First-principles data

Crystal, System, Theory, Remark, Result
"MgZnO2:Sb (Pmc2₁, No. 26) with Sb substituting for 3.12% of the Mg (6.6×10²⁰ cm⁻³)", "periodically doped ordered alloy, neutral impurities, r2SCAN cell parameters from before doping, excluding SOC", LAK on r²SCAN geometries, not checked against measurements, electron–dopant scattering potential (rms matrix element × cell volume) for states 0.56 Å⁻¹ apart and 0.78 eV from the band edge 230 eV Å³
"Sr-doped InGaZnO4 (R3m, 11.1% of Zn sites substituted, 1.4×10²¹ cm⁻³)", "crystalline, separate Ga and Zn layers, periodic dopants (q = 0), undoped r2SCAN cell, w/o SOC", LAK on r²SCAN geometries, not checked against measurements, electron–dopant scattering potential (rms matrix element × cell volume) for states 0.73 Å⁻¹ apart and 1.51 eV from the band edge 20 eV Å³
"hexagonal wurtzite CdS (P6₃mc) containing 5.5×10²⁰ I per cm³ on S sites, 2.78% of them", "neutral dopants in a periodic supercell, lattice constants fixed at the undoped r2SCAN+rVV10 values, without SOC", LAK on r²SCAN geometries, not checked against measurements, electron–dopant scattering potential (rms matrix element × cell volume) for states 0.47 Å⁻¹ apart and 0.85 eV from the band edge 41 eV Å³
"Se-doped GaAlAs2 (P-4m2, 3.12% of As sites substituted, 6.8×10²⁰ cm⁻³)", "periodically doped ordered alloy, neutral impurities, r2SCAN cell parameters from before doping, excluding SOC", HSE06 on r²SCAN geometries, not checked against measurements, electron–dopant scattering potential (rms matrix element × cell volume) for states 1.11 Å⁻¹ apart and 0.00 eV from the band edge 78 eV Å³